Calculated properties

| Compound | Space group | Functional | Valence band edge splitting ΔE<sub>v</sub> between spin channels [eV] | Energy separation between the spin-up and spin-down conduction band minima [eV] |
|---|---|---|---|---|
| orthorhombic EuY<sub>3</sub>V<sub>4</sub>O<sub>16</sub> | C222, orthorhombic | r²SCAN | 0.18 | 2.46 |
| CaPu4O12 | C2/m | r²SCAN+U | 0.84 | 0.68 |
| Mn2InGaO6 | R3 | r²SCAN+U | 1.88 | 1.24 |
| monoclinic Na<sub>2</sub>Ba<sub>3</sub>PaS<sub>6</sub> | C2/m, monoclinic | r²SCAN+rVV10 | 2.15 | 0.09 |